Calculated properties

crystal	symmetry	system	method	result
AgCuIn2Te2Se2	C2	(11-1) surface	r2SCAN+rVV10	surface energy γ 0.45 J/m2
La2AgZn5	Cmcm	-	r2SCAN	volume 20.9 Å³ per atom